DFT results

Crystal & Space group & Functional & Result \\
\hline
BaCu$_4$Te$_3$ & Cmcm & DFT-r2SCAN & Te 5p orbital occupancy per atom 5.0; centroid of the occupied Te 5p PDOS (E$_{VBM}$ = 0) -3.60 eV \\
CsKSeS & P3m1 & r2SCAN+rVV10 & E$_{hull}$ 30 meV/atom; crystal binding energy relative to isolated atoms 2.99 eV atom⁻¹; density 3.18 g/cc \\
Na$_3$UV$_2$S$_6$ & C2/m & DFT-r2SCAN & opposite-spin valence band edge below the VBM 1.66 eV; spin splitting between the conduction band edges 0.59 eV \\
NaHg$_2$I$_5$ & P1 & r2SCAN+rVV10 & mean net atomic charge of Na from Bader analysis 0.87 e; mean net atomic charge of Hg from Bader analysis 0.44 e; mean net atomic charge of I from Bader analysis -0.35 e \\